DFT results

## CdTe, +1.6% uniaxial deformation along [110]
PBEsol on HSE06 bands + SOC results
spherically averaged electron mobility μ_n (300 K): 1301 cm2/V·s
μ_e along the stress axis at 300 K: 1304 cm2/V·s
average μ_e perpendicular to the stress direction at T = 300 K: 1300 cm2/V·s
orientation-averaged mobility of holes at 300 K: 120.4 cm2/V·s
longitudinal hole mobility μ_h (along the stress, T = 300 K): 85.10 cm2/V·s
mean hole mobility transverse to the applied stress at 300 K: 138.1 cm2/V·s
measured: unstrained CdTe (F-43m): electron mobility 1100 cm²/(V s) (300 K), hole mobility 100 cm²/(V s) (maximum value)

## Al2GaN3 (No. 156), (0001)-plane biaxial strain: -3%
PBEsol results
a: 3.032 angstrom
unit cell dimension c: 7.751 angstrom
crystal density: 4.461 g cm⁻³
mean nearest-neighbor separation: 1.875 angstrom
smallest first-neighbour distance of aluminum: 1.866 angstrom
maximum first-shell bond length around aluminum: 1.888 angstrom

## Ta2TiC3 (I4/mmm)
r²SCAN results
out-of-plane (c-axis) ρλ product: 8.533 10⁻¹⁶ Ω m²

## Zn3Hf (No. 225)
LDA results
electronic density of states near the Fermi level (within about 0.2 eV): 0.251 states/eV per atom
Fermi-surface average of v_F: 6.164 10⁵ m/s
VRH shear modulus G: 45.89 GPa
Young's modulus E in the Hill approximation: 123.8 GPa
Poisson's ratio ν_H in the Hill approximation: 0.349
aggregate compressional wave velocity V_P: 4.271 km s⁻¹

## ordered CdS0.5Se0.5 (No. 115), +2% uniaxial deformation along [001]
GW (G₀W₀@PBE) results
computed band-gap energy: 1.50 eV

## hafnon (HfSiO4)
LDA results
remark: doubtful: it includes the strain energy of another functional's geometry
formation energy: -3.64 eV per atom
measured: formation enthalpy -2050.6 kJ/mol (hafnon (zircon structure), 298 K, drop solution calorimetry)

## zinc-blende BeS (F-43m), +3% uniaxial strain along [111]
GW (G₀W₀@PBE) results
computed band-gap energy: 4.35 eV
measured: unstrained BeS (F-43m): band gap 5.5 eV

## delafossite InAgO2 (No. 166), external pressure of 8 GPa
PBEsol results
compression modulus: 160 GPa

## W2Si3 (No. 139)
PET-OMAD-S (machine-learned potential) results
V/N: 13.6 Å³/atom

## LiAsH6 (R-3)
PET-MAD-S 1.6+D3(BJ) (machine-learned potential) results
lowest ω_opt(Γ) (< 0 if imaginary): 258.4 cm-1

## RhRu (No. 123)
r²SCAN results
electronic density of states near the Fermi level (within about 0.4 eV): 1.067 states/eV per atom

## ordered Ga0.5Al0.5N (No. 160)
HSE06@PBE results
computed direct band gap: 4.006 eV